Simulation summary

Within r²SCAN+rVV10, averaged at 300 K, AgSbCl$_6$ (R-3) is found to have an average hole effective mass of 5.41 m_e. Within r²SCAN, harmonic, Cs8Hf4AsF21 (P321) is found to have a softest optical mode frequency at the Γ point (r2SCAN, negative for an unstable mode) of -34 cm⁻¹, an ω$_{max}$(Γ) (r2SCAN, no LO-TO splitting) of 579 cm⁻¹, a lowest r2SCAN phonon frequency at zone-boundary points q = G/2 (negative if imaginary) of -34 cm⁻¹, a r²SCAN minimum phonon frequency (negative if imaginary, otherwise set to 0) of -34 cm⁻¹ and a phonon cutoff frequency from r2SCAN of 580 cm⁻¹.